DFT results

Crystal, Symmetry, Case, Functional, Remark, Result
the gas-phase protolysis WOCl4 + PH3 → WO(PH2)Cl3 + HCl, -, -, PBE0-D3(BJ)//ωB97X-D3(BJ), the same calculation in ωB97M-V missed its lab check on activation energies, "activation enthalpy at 298 K (from separated reactants, singlet path) 52.1 kJ/mol"
"reactant-side complex (gas-phase silylation, GaF3 + SiHCl3 → Ga(SiCl3)F2 + HF)", -, singlet, ωB97M-V//ωB97X-D3(BJ), not checked against measurements, enthalpy at 298 K relative to the separated reactants -46.0 kJ/mol
Σ59 (7-13)[11-2] symmetric tilt grain boundary in rock-salt HfN, -, -, PBEsol+SOC + Landauer transport, the same calculation in r2SCAN missed its lab check on pure metals' clean boundaries, specific resistance 1.65 fΩ m²; mean electron reflection probability 64.3 %; Landauer conductance per area 0.3903 ×10¹⁵ S/m²
bare Cu(111), -, "surface Cu atom (bonded to 9 Cu, and to C of the adsorbate; 0.1 Å above the adsorbate-free surface's top heavy atom; one of 6 alike) beside the adsorbed product of the step W(CO)5* → W(CO)4* + CO* (earlier: W(CO)6 dissociates at its bond to CO), coverage 1.14 per nm²", RPBE ΔSCF on r²SCAN+rVV10 geometries, "its lab check passed, but had no case like this; the product may have lower forms", "core-level Cu 2p3/2 binding energy (from the Fermi level, calibrated to one measured line) 932.98 eV; core-level Cu 2p3/2 binding-energy shift (relative to the substrate's own line) 0.16 eV"
"initially clean MgO(100) in which O is replaced by 2 Cl, 0.7 per square nanometre", -, "recoil ejection of Mg from the surface, kick along the outward normal to the Mg atom, which has 4 Mg-O and 1 Mg-Cl bonds to the surface and lies 2.45 Å below the highest atom, 1.41 nm² cell at 0 K, one trajectory after a recoil of 12.66 eV", r²SCAN molecular dynamics, -, magnetic moment within the Mg's atomic spheres (at 52.71 fs) 0.21 μB; magnetic moment within the Mg's atomic spheres (at 67.03 fs) 0.16 μB; magnetic moment within the Mg's atomic spheres (at 80.79 fs) 0.11 μB
bare (0001)-oriented ruthenium surface, -, "surface Ru atom (bonded to 9 Ru, and to C of the adsorbate; level with the adsorbate-free surface's top heavy atom) beside reacted Ru(EtCp)2 (rearranged), coverage 0.99 per nm²", r²SCAN on r²SCAN+rVV10 geometries, other products may be lower, "Bader charge of Ru (ground state) 0.10 e; Bader charge of Ru (with the core hole, counting its charge) -0.20 e"
AlN, -, "H–Ti defect pair (H_i–Ti_Al), charge -1, Cs symmetry", PBEsol at r²SCAN's lattice, -, bond length H-Ti (at the defect) 1.732 Å
amorphous In-Ga-Zn-O (In:Ga:Zn = 10:1:1), -, "O atom (bonded to 3 In; 3.23 Å from the defect) at an O vacancy with one H 2.3 Å away (charge -1; as H on metal; the missing O was bonded to 3 In; the metals nearest to the vacant site are In at 1.5 Å, In at 1.9 Å, In at 2.3 Å, In at 3.1 Å and In at 3.5 Å)", LAK on r²SCAN geometries, "such values missed their lab check; a learned potential made the glass; it may ionize in a larger cell; metals trap two of the electrons, and in HSE06 such forms are almost never as stable as charge +1", quadrupole coupling C_Q of ¹⁷O 4.11 MHz
β-Si3N4, P63/m, "C on Si's site next to Ti on Si's site, charge -3, spin 1/2, about C1 symmetry, nucleus: Ti with 4 N at 1.91 to 2.07 Å, part of the defect and with the most spin", DD-PBE0 on HSE06 geometries, "transition-metal guests' couplings missed their lab check; much of the isotropic part may be the PAW potential's error; the orbital term is left out, and may be large", isotropic ⁴⁷Ti hyperfine coupling a 45.9 MHz
GaN, -, "N–Sc defect pair (N_i–Sc_Ga), net spin 1 μB at charge +2 and 2 μB at charge +1", HISS, "the carrier changes its orbital on the way; such barriers missed their lab check, and real ones can be far lower", Marcus capture barrier (hole capture at charge +1) 0.09 eV
glassy WO3, -, "one H2 molecule, at one cell's bottleneck, centred 3.05 Å from the nearest atom of the undisturbed glass, closest contact H to O 3.07 Å", r²SCAN+rVV10, "not checked against measurements; a learned potential made the glass; its cells are open ones, with large voids; a lower path may be missing; a structure isn't fully relaxed; the top is approximate, as no saddle converged", "barrier to diffusion (highest point of the easiest path through the glass, relative to the lowest site) 0.07 eV"
CH3N* → CH3* + N* on Si/Ti-terminated Ti5Si3(0001), -, -, harmonic transition-state theory on rev-vdW-DF2, this method missed its lab check on barriers; the program warned about an electronic state; an adsorbed atom has sunk below the surface, "log10 of the backward rate constant in s⁻¹ (300 °C, per site at unit coverages) -23.4"
amorphous GaZnO_x (Ga/Zn = 1/5), -, "Zn atom (with a share of the trapped electrons; neighbours O at 1.94, 1.98 and 2.46 Å; nearest metal Ga at 2.42 Å; 1.51 Å from the defect) at an O vacancy with one H 2.8 Å away (charge -1; as H on metal; the missing O was bonded to 1 Ga and 2 Zn; the metals nearest to the vacant site are Zn at 1.5 Å, Ga at 1.6 Å, Zn at 1.9 Å, Zn at 3.2 Å and Zn at 3.5 Å)", HSE06 on r²SCAN geometries, "such values missed their lab check; a learned potential made the glass; metals trap two of the electrons, and in HSE06 such forms are almost never as stable as charge +1", quadrupole coupling C_Q of ⁶⁷Zn 24.8 MHz; field-gradient asymmetry η 0.04
*C2H5 → *CH3CH + *H over Ir(100), -, -, optB88-vdW//rev-vdW-DF2, the same calculation in rev-vdW-DF2 missed its lab check, activation barrier from the adsorbed reactant 0.19 eV
monoclinic ZrO2, P21/c, "Nb–N defect pair (NbZr–NO), charge +1, spin 1/2, on the O site with 3 Zr at a mean 2.09 Å, about C1 symmetry, nucleus: O with 3 Zr at 2.06 to 2.15 Å, 2.82 Å from the atom with the most spin", DFT-HSE06, this charge is never the stable one, isotropic ¹⁷O hyperfine coupling a -5.14 MHz; axial ¹⁷O hyperfine coupling b (A∥ = a + 2b) -3.72 MHz; quadrupole coupling eQVzz/h of ¹⁷O 0.58 MHz; field-gradient asymmetry η 0.86; net spin on the atom (in its Voronoi cell) 0.021 electrons; net s spin on the atom (in its PAW sphere) 0.001 electrons
short-circuited TiN(111)/Hf0.5Zr0.5O2(001)/TiN(111) capacitor with a polar Pca2_1 film and Ti-terminated electrodes, -, "8 cation planes thick, ordered alloy, rock-salt TiN strained to fit the film, abrupt single-domain model, polarization counted from cubic fluorite, with 1 O added for each outermost cation at its top interface, polarized toward the top interface", RPBE on r²SCAN+rVV10 geometries, "not checked against measurements; a band edge is near the Fermi level in r2SCAN+rVV10, so carriers may spill into the film; electrons in the film probably pin an interface's barrier; the reference film became distorted at an interface", shift of the top interface's electron barrier from the stoichiometric interface's -0.05 eV
the reaction SiH3Cl* → SiH2Cl* + H* on Co/Si-terminated CoSi(100) precovered with 3.4 CO per nm², -, 1.17 nm² cell, RPBE//rev-vdW-DF2, it may split as it lands, activation barrier from the adsorbed reactant 0.35 eV
bare (111)-oriented rhodium surface, -, "C atom (in CH3; bonded to 3 H, and to 2 Rh of the surface) of the adsorbed product of the step OMe* → O* + CH3* (earlier: OMe is adsorbed alone), coverage 1.01 per nm²", RPBE ΔSCF on r²SCAN+rVV10 geometries, the product may have lower forms, "core-level C 1s binding energy (from the Fermi level, calibrated to one measured line) 283.53 eV"
amorphous HfO2 on amorphous SiO2, -, O atom (bonded to 1 Si at 1.59 Å and 1 Hf at 2.02 Å with an angle of 160°; 5.0 Å from the defect's centre; 0.2 Å into the amorphous SiO2 from the interface) at interstitial O (charge -2; 1.4 Å into the amorphous SiO2 from the interface) in a stack, r²SCAN ΔSCF on HSE06 geometries, atoms' shifts narrowly missed their lab check; one small model of the interface; includes a wider rearrangement of the stack; a lower structure may be missing; includes this model's interface dipole, core-level O 1s binding-energy shift (relative to the mean line inside the amorphous HfO2 without the defect) -0.01 eV
ZrHfO4, Pc, "H–vacancy defect pair (H_i–Vac_O), on the O site with 1 Hf + 2 Zr neighbours at a mean 2.11 Å, net spin 0 μB at charge +1 and 1 μB at charge 0", DD-r²SCAN, one charge is never the lowest (negative U), transition level above valence band (+1/0) 5.37 eV; transition level below conduction band (+1/0) 0.96 eV
"hydroxylated α-cristobalite SiO2(101) (single silanols, 4.9 OH/nm²)", -, "band of the symmetric Si-O stretch of O bonded to two Si (mixed with the symmetric Si-C stretch of CH3 bonded to Si; motion of the slab's own bonds; one mode per cell) at the reacting site after the step O-H* + SiMe2(NMe2)2 → O-SiMe2(NMe2)* + HNMe2, 1.6 nm² cell", rev-vdW-DF2, the product may have lower forms, mean length of the stretching bonds 1.640 Å
substitutional P on the Al sublattice at the Al3Sc(111)/Si-terminated 3C-SiC(111) coincidence interface, -, "one solute atom per 1.16 nm², matched at 4:13 surface cells, rotated by 13.9°, SiC strained by 4.1% and 4.1%", RPBE, "the same calculation in r2SCAN missed its lab check; an idealized interface, with no sites tried inside the SiC; the conductor would break within itself first", Rice-Wang change in the work of separation per solute atom (negative if embrittling) (solute on the Al3Sc fracture surface) -0.12 eV
OH-bearing amorphous HfO2 with 6.7 OH per nm², -, "recoil ejection of OH from the surface, kick along the outward normal to the group OH as a whole, which has 2 O-Hf bonds to the surface and whose O lies 1.41 Å below the highest atom, 1.19 nm² cell at 0 K, one trajectory after a recoil of 8.147 eV", r²SCAN molecular dynamics, a learned potential made the glass, kinetic energy of the OH along the normal (at 59.66 fs) 1.51 eV; kinetic energy of the OH along the normal (at 71.66 fs) 1.41 eV; kinetic energy of the OH along the normal (at 83.66 fs) 1.30 eV
a shorted capacitor of polar (Pca21) HfO2 (001) between O-ended RuO2(100) electrodes, -, "8 cation planes thick, rutile RuO2 strained to fit the film, abrupt single-domain model, polarization counted from cubic fluorite, polarized from bottom to top, with one O moved from the film's outermost layer into the electrode at the bottom interface, one per 79 Å², neutral cell", r²SCAN+rVV10, not checked against measurements; an electrode reconstructed, distance from the emptied site to the nearest Ru (after relaxation) 2.13 Å; distance from the emptied site to the nearest O (after relaxation) 2.03 Å; distance from the emptied site to the nearest Hf (after relaxation) 2.18 Å; distance from the moved O to the nearest Ru (after relaxation) 1.89 Å; distance from the moved O to the nearest O (after relaxation) 2.12 Å
rhombohedral TiBaO3, -, Mg substituting for Ba (MgBa), DFT-HSE06, the carriers may be the host's own; a charge may not be stable; the host's gap is unsure, transition level above valence band (+2/0) 1.01 eV; transition level below conduction band (+2/0) 3.15 eV
amorphous In-Ga-Zn-O (In:Ga:Zn = 4:1:1), -, "O atom (bonded to 2 In and 1 Ga; 3.16 Å from the defect) at an O vacancy (charge 0; the missing O was bonded to 2 In, 1 Ga and 1 Zn; nearest metals Zn at 1.7 Å, Ga at 1.7 Å, In at 2.4 Å, In at 2.4 Å and Ga at 3.3 Å)", LAK on r²SCAN geometries, such values missed their lab check; a learned potential made the glass, quadrupole coupling C_Q of ¹⁷O 4.91 MHz
cristobalite-like GeSe2, I-42d, Cu substituting for Ge (CuGe), r²SCAN+rVV10 with HSE06 band edges, a charge may not be stable; a further charge may be stable; this method missed its lab check, highest stable charge 2 e; lowest stable charge -3 e
"aqueous conversion of [Sr(C2O4)(OH)(H2O)5]⁻ (distorted dodecahedral, singlet, ligand bound by 2 carboxyl O) to [Sr(C2O4)(OH)(H2O)4]⁻ (capped trigonal prismatic, singlet, ligand bound by 2 carboxyl O)", -, "balanced by liquid water; ligand, in any protonation state: oxalate", ωB97M-V/SMD//B3LYP-D4 with no outer waters, not checked against measurements, standard Gibbs energy change at 25 °C 3.6 kJ/mol
amorphous Ga-Zn oxide (Ga:Zn = 1:2), -, "Ga atom (neighbours O at 1.82, 1.86 and 1.90 Å; H at 1.58 Å; nearest metal Ga at 2.96 Å; 1.58 Å from the defect) at an O vacancy holding one H (charge +1; as H on metal; the missing O was bonded to 1 Ga and 2 Zn; nearest metals Ga at 1.7 Å, Zn at 2.0 Å, Zn at 2.1 Å, Ga at 3.0 Å and Zn at 3.4 Å)", r²SCAN ΔSCF, "not checked against measurements; a learned potential made the glass; without the cell's charged background, about 0.2 eV higher per unit of positive charge", core-level Ga 2p binding-energy shift (relative to its element's mean in the defect-free film) 0.42 eV
Cl_O defect in a-In-Ga-O (In/Ga = 1/2), -, "Fermi level at the conduction band minimum, against ½Cl2 and ½O2", DFT-HSE06, a learned potential made the glass; not checked against measurements, standard deviation over sites of the formation energy (charge +1) 0.64 eV
amorphous In-Ga-Zn-O (In:Ga:Zn = 1:4:1), -, "Ga atom (neighbours O at 1.84, 1.90, 1.96 and 1.96 Å; H at 1.70 Å; nearest metal Ga at 3.20 Å; 1.7 Å from the defect) at interstitial H (charge -1; as H on metal; nearest metals Ga at 1.7 Å, Ga at 1.8 Å, Ga at 2.7 Å, Ga at 2.9 Å and Zn at 3.2 Å)", DFT-r2SCAN, such values missed their lab check; a learned potential made the glass; usually not the lowest form at this charge, quadrupole coupling C_Q of ⁷¹Ga 15.3 MHz; field-gradient asymmetry η 0.44
3C-SiC, F-43m, "Co interstitial defect (Co_i), charge -1", DFT-HSE06, -, on-site force constant of Co (in any direction) 16.7 eV/Å²